DFT results

D022 VAl3 (space group I4/mmm), (100) surface, 5.6 Å film / PBEsol / surface energy: 2.09 J/m²
HfZrNi2Ge4 (space group P4mm), W substituting for Zr, 1 in 4 / r2SCAN / substitution energy: 2.81 eV